{"compound": "Bi₃AsTe₃", "space_group": "P2₁/m", "method": "HSE06 + SOC", "intrinsic electrical conductivity divided by the relaxation time at 300 K [×10¹⁸ per Ω m s]": 5.5, "intrinsic electrical conductivity divided by the relaxation time at 600 K [×10¹⁸ per Ω m s]": 12, "intrinsic electrical conductivity divided by the relaxation time at 900 K [×10¹⁸ per Ω m s]": 21}
{"compound": "Lu3BC3", "space_group": "Cmcm", "method": "r²SCAN + SOC", "remark": "The undoped crystal's own electrons and holes change the coefficient by 10 μV/K or more up to 10²¹ per cm³ at 300 K, up to 10²¹ at 600 K and up to 10²¹ at 900 K, and the second set's often at heavier doping and lower temperature too. Those values, of which some even have their sign reversed, hang on the overlap, and on giving electrons and holes the same relaxation time. r2SCAN can close a real gap. HSE06 gives these bands no gap", "c-axis electrical conductivity per relaxation time σ/τ of the undoped material at 300 K [×10¹⁸ per Ω m s]": 89, "c-axis electrical conductivity per relaxation time σ/τ of the undoped material at 600 K [×10¹⁸ per Ω m s]": 90, "c-axis electrical conductivity per relaxation time σ/τ of the undoped material at 900 K [×10¹⁸ per Ω m s]": 90}